{"formula": "Ba2Ag2HfSe5", "sg": "C2/m", "xc": "HSE06", "net magnetic moment μ [μ_B/atom]": 0.00}
{"formula": "Hf12TiN7", "sg": "R-3", "xc": "r²SCAN", "net magnetic moment μ [μ_B/atom]": 0.00}
{"formula": "La2ZnGe3", "sg": "Imm2", "xc": "r²SCAN", "net magnetic moment μ [μ_B/atom]": 0.00}
{"formula": "La24BiGa7O48", "sg": "Cm", "xc": "r²SCANh", "net magnetic moment μ [μ_B/atom]": 0.00}